formula  case  functional  remark  shift of the vacuum level from the unmodified surface, relative to the potential deep in the slab [eV]
H-adsorbed rutile SnO$_{2}$(110), 6.2 H nm⁻², from the bare surface  1.29 nm² cell  r2SCAN+rVV10  a rebuilt layer, which a real surface needn't reach; electrons probably enter the slab's conduction band, so it's sensitive to the cell and method; sensitive to the slab's thickness  -2.13
(0001) surface of AlN, three quarters of its topmost aluminum atoms capped by NH$_{2}$ and the remainder by NH$_{3}$, following adsorption of 2.0 HF per square nanometer  1.00 nm² cell  RPBE//r2SCAN+rVV10  the polar slab has an unscreened field  0.01
a rearranged form of bare β-Si3N4(0001), after adsorbing 9.3 HF per nm²  1.50 nm² cell  HSE06//r2SCAN+rVV10  a rebuilt layer, which a real surface needn't reach  -0.87
originally bare GaN(10$\bar{1}$0) in which 6.1 N per nm² were replaced by 3 F apiece  0.99 nm² cell  HSE06//r2SCAN+rVV10  a rebuilt layer, which a real surface needn't reach  2.98
initially bare tetragonal SrTiO3(001), SrO-ended, after adsorbing 0.8 HBr per nm²  1.21 nm² cell  rev-vdW-DF2//r2SCAN+rVV10  -  1.19
hexagonal La$_{2}$O$_{3}$(0001) with 7.5 HBr nm⁻² adsorbed on the initially clean surface  1.20 nm² cell  HSE06//r2SCAN+rVV10  a rebuilt layer, which a real surface needn't reach  1.14
clean Si$_{0.5}$Ge$_{0.5}$(100)-p(2×2) with asymmetric dimers after uptake of 4.9 Cl/nm²  1.23 nm² cell  RPBE//r2SCAN+rVV10  one random arrangement of the alloy; r2SCAN+rVV10 missed its lab check on level shifts  0.88
initially bare diamond(100), with symmetric dimers (2×1), after adsorbing 2.0 Cl per nm²  1.01 nm² cell  RPBE//r2SCAN+rVV10  r2SCAN+rVV10 missed its lab check on level shifts; r2SCAN+rVV10's magnetism here may be an artefact  0.05
hydroxylated α-Al2O3(1-102), with 4.1 terminal OH and 4.1 bridging OH per nm², after replacing 8.2 OH per nm² by Br  1.22 nm² cell  RPBE//r2SCAN+rVV10  a rebuilt layer, which a real surface needn't reach; the starting surface has a lower form  1.80
germanium (110), monolayer hydrogen-terminated (one H per top Ge atom), after 8.8 H per nm² are replaced by bromine  1.36 nm² cell  rev-vdW-DF2//r2SCAN+rVV10  a rebuilt layer, which a real surface needn't reach; r2SCAN+rVV10 missed its lab check on level shifts  1.31